According to PBEsol, BaSrMgMoO$_{6}$ in #216 (at 15 GPa) has a static dielectric constant κ of 21.5.
According to PBEsol+D3(BJ)-ATM, Al2Se5 in I4/m (+1% biaxial strain in the (001) plane) has a static dielectric constant κ of 20.0.
At the PBEsol level, Ca2HfSnO6 in C2/m (on the lattice of Sr2HfSnO6) shows a static dielectric constant κ of 54.6.
At the r2SCAN+D3(BJ)-ATM level, LuCuO$_{2}$ in #194 (-0.5% biaxial strain in the (10-10) plane) shows a static dielectric constant κ of 10.3.
According to SOGGA, Ga$_{2}$Se$_{3}$ (gallium sesquiselenide) in #109 (+2.4% biaxial strain in the (001) plane) has a static dielectric constant κ of 8.9.
At the PBEsol level, LiLa$_{2}$AuO$_{2}$Te$_{2}$ in #115 (on the lattice of LiLa2AuO2Se2) (remark: doubtful) shows a static dielectric constant κ of 17.5.
At the PBEsol level, Sc$_{2}$In$_{3}$YN$_{6}$ in #12 shows a static dielectric constant κ of 46.4.
According to PBEsol, RbAuS$_{2}$ in #47 (on the lattice of KAuS2) (remark: doubtful) has a static dielectric constant κ of 8.7.
At the PBEsol level, ZnHfN$_{2}$ in #122 (+0.8% biaxial strain in the (001) plane) shows a static dielectric constant κ of 12.0.
According to PBEsol, Ba$_{5}$Sb$_{2}$P$_{2}$ in #9 (remark: doubtful) has a static dielectric constant κ of 24.1.
According to PBEsol, MgCdZn2S4 in R3m (-2.4% uniaxial strain along [11-20]) has a static dielectric constant κ of 8.7.
At the PBEsol level, Mg$_{6}$ZnO$_{7}$ in #139 shows a static dielectric constant κ of 11.4.
According to r2SCAN, BaSr$_{3}$Mg$_{2}$Sb$_{3}$As in #8 has a static dielectric constant κ of 14.8.
According to r2SCAN+D3(BJ)-ATM, CaCdH$_{2}$O$_{2}$F$_{2}$ in #6 has a static dielectric constant κ of 7.1.
At the PBEsol level, YCd2BiO6 in R3 (remark: doubtful) shows a static dielectric constant κ of 17.1.
According to PBEsol, RbAg$_{2}$RhF$_{6}$ in #148 (+0.8% biaxial strain in the (11-20) plane) has a static dielectric constant κ of 6.8.
At the PBEsol level, Al$_{2}$Se$_{3}$ (dialuminum triselenide) in #9 (+2% biaxial strain in the (001) plane) shows a static dielectric constant κ of 9.8.
At the PBEsol level, Li$_{2}$AcAlSe$_{3}$S in #8 shows a static dielectric constant κ of 13.3.
According to r2SCAN, Sr3AsClBr2 in P4/mmm has a static dielectric constant κ of 9.6.
According to PBEsol, Fr$_{2}$NbSeCl$_{5}$ in #107 (+3% uniaxial strain along [001]) has a static dielectric constant κ of 7.4.
According to PBEsol, SrCa$_{2}$As$_{2}$ in #164 has a static dielectric constant κ of 14.6.
At the PBEsol level, NaLi$_{3}$Te$_{2}$ in #115 shows a static dielectric constant κ of 8.9.
According to PBEsol, BiSbO$_{3}$ in #33 has a static dielectric constant κ of 30.7.
At the r2SCAN level, AcBr$_{2}$I in #63 (+3% uniaxial strain along [010], other dimensions held) shows a static dielectric constant κ of 10.0.
According to r2SCAN, BaNiF6 in R-3m has a static dielectric constant κ of 7.8.
At the PBEsol level, Cs2Pd2PtSe4 in Fmmm (+1.5% biaxial strain in the (010) plane) (remark: doubtful) shows a static dielectric constant κ of 10.7.
At the r2SCAN level, MgTlF$_{3}$ in #221 shows a static dielectric constant κ of 14.5.
According to r2SCAN, PbCd$_{5}$S$_{6}$ in #146 has a static dielectric constant κ of 10.3.
When ZnSiP2 (I-42d) is measured, the static permittivity is 11.2. At the r2SCAN level, chalcopyrite zinc silicon diphosphide shows a static dielectric constant κ of 11.2.
In experiments on unstrained BeO (hexagonal, P63mc), the static permittivity is 6.4. At the PBEsol level, wurtzite beryllium monoxide in #186 (-1% uniaxial strain along [1-100]) shows a static dielectric constant κ of 7.0.
At the r2SCAN level, Cs3H2Br in P-3m1 shows a static dielectric constant κ of 7.3.
According to r2SCAN, AgInGeTeS$_{3}$ in #1 has a static dielectric constant κ of 9.8.